DFT results

crystal, symmetry, system, expt., functional, remark, result
h-boron nitride, "P63/mmc, #194", -, "formation enthalpy -252.5 kJ/mol (hexagonal, 298 K)", PET-MAD-S 1.6 (machine-learned potential), doubtful: it includes the strain energy of another functional's geometry, formation energy from the elements -1.4 eV per atom
TaReSe4, P2/m, -, -, LDA, -, formation energy from the elements -0.4 eV per atom
Y2O2Te (yttrium oxytelluride), "I4/mmm, #139", +2% (001) biaxial strain, -, GW (G0W0@PBE), -, theoretical band gap E_g 2.1 eV
PtFeNi6, "Cmmm, #65", -, -, GGA-PBEsol, -, formation energy from the elements -0.1 eV per atom
Re2RuB2, "P4/mbm, #127", -, -, r²SCAN, -, density of states N(E) averaged over approximately E_F ± 0.2 eV 0.558 states/eV per atom
Ti4GaAl3, Pmmm, -, -, MACE-MPA-0 (machine-learned potential), -, min. optical phonon freq. at Γ (imag. as negative) 127.2 cm^-1
VW2CN2, "Cm, #8", "(010) biaxial strain, ε_∥ = +3%, ε_⊥ = 0", -, GGA-PBEsol, -, density of states N(E) averaged over approximately E_F ± 0.2 eV 0.376 states/eV per atom; ΔE vs. the undeformed cell 49.27 meV atom⁻¹; half-trace of the in-plane stress tensor (compression negative) 26.33 GPa
MoTe2 (molybdenum ditelluride), -, "atomically thin sheet, uniaxial strain ε_yy = +2%, y in-plane and ⊥ shortest lattice vector", -, LDA, -, theoretical band gap E_g 0.0 eV